Computed values

Task: estimate the HSE06 result for a nearest-neighbor Cl_C–Be_Si pair in 4H-SiC (hk configuration, C(h) and Si(k) sites, total magnetic moment 1 μ_B for q = 0 and 0 μ_B for q = -1) (remark: depends on the cell's size; such values missed their lab check).
Answer: emission bandwidth at 0 K for hole capture by a center of charge -1 0.48 eV

Q: What does r²SCAN give for the F_O defect in ZrHfO₄ (No. 7) (O site, 1 Hf + 2 Zr neighbours at a mean 2.11 Å, net moment 1 μB at charge 0 and 0 μB at charge -1) (remark: one charge would lose its carrier to a band; the host also self-traps holes; such values missed their lab check)?
A: The emission bandwidth at 0 K for hole capture by a center of charge -1 is 0.47 eV.

Task: estimate the r²SCAN result for a nearest-neighbor Si_Hf–C_O pair in monoclinic HfO₂ (on O bonded to 4 Hf at 2.20 Å on average, magnetization 0 μB per cell at charge 0 and 1 μB per cell at charge -1) (remark: it has rearranged away from the named sites; one charge is never the lowest (negative U); a lower electronic state was found; one vibration describes it poorly; the host also self-traps holes; such values missed their lab check).
Answer: emission bandwidth at 0 K for hole capture by a center of charge -1 0.46 eV

Task: estimate the HISS result for the F_O defect in hexagonal La₂O₃ (on O bonded to 6 La at 2.73 Å on average, magnetization 0 μB per cell at charge +1 and 1 μB per cell at charge 0) (remark: the host also self-traps holes; such values missed their lab check).
Answer: emission bandwidth at 0 K for hole capture by a center of charge 0 0.50 eV

Q: What does HISS give for a substitutional Mn impurity at the Y site in C-type Y2O3 (on the Y site with 6 O neighbours at a mean 2.28 Å, net spin 4 μB at charge +2 and 3 μB at charge +1) (remark: the same atoms are lower as another defect; such values missed their lab check)?
A: The PL FWHM (0 K, electron capture, initial charge +2) is 0.57 eV.